Simulation summary

With GFN1-xTB (tight binding), we obtain for a neutral Si vacancy (next to 2 C) in Si2C in Imm2 (30-atom cell) a density of states within about 0.4 eV of the Fermi energy of 0.103 states/eV per atom. Calculations on a neutral Ge-on-C antisite (site 2 of 2) in Si4C3Ge in Amm2 (32-atom cell) with optB86b-vdW yield a density of states within about 0.4 eV of the Fermi energy of 0.124 states/eV per atom. With LDA, we obtain for a sheet of FeSe a density of states within about 0.4 eV of the Fermi energy of 0.698 states/eV per atom. Calculations on CaTiB4C4 in P4/m with PBEsol yield a density of states within about 0.4 eV of the Fermi energy of 0.158 states/eV per atom. Calculations on S substituting for Se (site 2 of 4) in 4H-NbSe2 in P-6m2 (1 in 24) with PBE+D3(BJ) (remark: doubtful) yield a density of states within about 0.4 eV of the Fermi energy of 0.707 states/eV per atom. Calculations on HfN in Immm with r2SCAN yield a density of states within about 0.4 eV of the Fermi energy of 0.284 states/eV per atom. Calculations on Au substituting for Pt in AgPtCu in P3m1 (11.1% Au) with PBE yield a density of states within about 0.4 eV of the Fermi energy of 0.410 states/eV per atom. With SCAN, we obtain for La2Ag4MgIn in P4/mmm a density of states within about 0.4 eV of the Fermi energy of 0.575 states/eV per atom. With PBE, we obtain for HfZrW4 in F-43m a density of states within about 0.4 eV of the Fermi energy of 0.479 states/eV per atom. With PBEsol, we obtain for a neutral N vacancy (next to 2 Nb and 4 V) in NbVN2 in Pmma (32-atom cell) a density of states within about 0.4 eV of the Fermi energy of 0.465 states/eV per atom. With r2SCAN, we obtain for W3MoTe7Se in Pm a density of states within about 0.4 eV of the Fermi energy of 0.253 states/eV per atom. Calculations on Bi replacing Sn in Ti2HgSn in Pmmm (25% Bi) with LDA yield a density of states within about 0.4 eV of the Fermi energy of 0.791 states/eV per atom. Calculations on Ga substituting for Al (next to 9 Al and 5 Ru) in Ru2Al3 in I4/mmm (1 in 27) with r2SCAN+D3(BJ) yield a density of states within about 0.4 eV of the Fermi energy of 0.279 states/eV per atom. With SCAN, we obtain for a neutral vacancy on the Ta sublattice in TaVN in P4/nmm (24-atom cell) a density of states within about 0.4 eV of the Fermi energy of 0.502 states/eV per atom. With rSCAN, we obtain for a neutral native Mg interstitial in D019 Mg3Sn (24-atom cell) a density of states within about 0.4 eV of the Fermi energy of 0.337 states/eV per atom. With r2SCAN, we obtain for Au substituting for Pt (next to 4 Mn, 6 Ni and 2 Pt) in MnFePtNi5 in Pmm2 (1 in 4) a density of states within about 0.4 eV of the Fermi energy of 0.505 states/eV per atom, a near-E_F spin polarization of -40.98 %, a net spin magnetisation per cell of 43.02 μ_B and a maximum site-projected spin moment of 3.689 μ_B. Calculations on Sb replacing Te (site 1 of 5) in ScGe2InTe5 in P3m1 (20% Sb) with r2SCAN+rVV10 (remark: doubtful: the average over energy may be far from the value at the Fermi level itself, and can even change the other way) yield a density of states within about 0.4 eV of the Fermi energy of 0.345 states/eV per atom. With rev-vdW-DF2, we obtain for Hf3Nb2C5 in C2/m a density of states within about 0.4 eV of the Fermi energy of 0.279 states/eV per atom. With r2SCAN, we obtain for AgTe3 in Im-3m (remark: doubtful) a density of states within about 0.4 eV of the Fermi energy of 0.421 states/eV per atom. With PBEsol, we obtain for Cd replacing Al in Fe3AlH in Pm-3m (25% Cd) a density of states within about 0.4 eV of the Fermi energy of 0.678 states/eV per atom, a near-E_F spin polarization of -64.16 %, a net spin magnetisation per cell of 25.34 μ_B and a maximum site-projected spin moment of 2.129 μ_B. With PBEsol, we obtain for Sc replacing Zr in cubic CoZrF6 in Fm-3m (1 in 4) a density of states within about 0.4 eV of the Fermi energy of 0.490 states/eV per atom, a near-E_F spin polarization of -100 %, a net spin magnetisation per cell of 13 μ_B and a maximum site-projected spin moment of 2.699 μ_B. Calculations on Zr substituting for Ti in TiWCN in P3m1 (11.1% Zr) with LDA yield a density of states within about 0.4 eV of the Fermi energy of 0.476 states/eV per atom and a maximum site-projected spin moment of 0.003 μ_B. Calculations on a neutral vacancy on the Ti sublattice (site 2 of 2) in Zr3Ti4N7 in C2/m (42-atom cell) with LDA yield a density of states within about 0.4 eV of the Fermi energy of 0.354 states/eV per atom. Calculations on Ti replacing Ta in cubic Laves phase TaCr2 (25% Ti) with PBEsol yield a density of states within about 0.4 eV of the Fermi energy of 0.820 states/eV per atom. With PBEsol, we obtain for LaB6 in Pm-3m a density of states within about 0.4 eV of the Fermi energy of 0.125 states/eV per atom. With LDA, we obtain for Al replacing Pt in ZrPtSe4 in P-3m1 (1 in 4) (remark: doubtful: the average over energy may be far from the value at the Fermi level itself, and can even change the other way) a density of states within about 0.4 eV of the Fermi energy of 0.296 states/eV per atom. Calculations on LaYCo2O6 in R32 with PBEsol yield a density of states within about 0.4 eV of the Fermi energy of 0.569 states/eV per atom. Calculations on LaRu3SiGe in P6_3/mmc with PBEsol yield a density of states within about 0.4 eV of the Fermi energy of 0.876 states/eV per atom. With rev-vdW-DF2, we obtain for a neutral vacancy on the Pt sublattice (next to 1 S, 3 Se and 2 Te) in Pt3TeSSe4 in Cm (27-atom cell) (remark: doubtful: the cell, or its vacuum, may be too small for this result) a density of states within about 0.4 eV of the Fermi energy of 0.276 states/eV per atom. Calculations on Zn replacing Ni in CaF2-type NiSi2 (6.25% Zn) with RPBE (remark: doubtful) yield a density of states within about 0.4 eV of the Fermi energy of 0.348 states/eV per atom. Calculations on Co3Ag in Pm-3m with RPBE yield a density of states within about 0.4 eV of the Fermi energy of 1.022 states/eV per atom, a near-E_F spin polarization of -74.80 % and a maximum site-projected spin moment of 1.732 μ_B. Calculations on Ge4SiC in P3m1 with PBEsol yield a density of states within about 0.4 eV of the Fermi energy of 0.123 states/eV per atom.